Calculated properties

We ran r²SCAN on Mg2Co2Sn [P4/mbm] (remark: doubtful; without LO-TO splitting) and found that its highest zone-center phonon is 281 cm⁻¹. When RuN3O3Cl [P6_3mc, #186] is calculated with rVV10, the lowest optical phonon at the zone centre (negative if imaginary) is 39.56 cm⁻¹. When RbAgSiCl6 [P312, #149] (P = 4 GPa) is calculated with HSE06, the onset of strong absorption (10 per μm) is 6.598 eV, the reflectance at 589 nm is 7.630 %, the refractive index at 589 nm is 1.763, the extinction coefficient at 589 nm is 0.000, the refractive index at 193 nm is 2.126 and the extinction coefficient at 193 nm is 0.088. We ran WC on CsScMnI6 [P312, #149] and found that its magnetic moment is 0.6 μB per atom.